PBE+U predicts that FeAgNa3O3 (Cc, no. 9) has an E_f of -1.31 eV/atom. DFT (LDA) gives NbTaAg2O6 (R3, no. 146) a volume per atom of 11.6 Å^3/atom. PET-OMat-S (machine-learned potential) gives ZrNb3 (Cmmm) (+2.4% biaxial strain in the (001) plane) an energy relative to the unstrained structure of 8.719 meV per atom and a mean in-plane stress σ_∥ (positive = tensile) of 3.080 GPa. DFT (r2SCAN) predicts that Mg2LiO4 (Imma, no. 74) (remark: doubtful: it includes the strain energy of another functional's geometry) has an E_f of -1.67 eV/atom.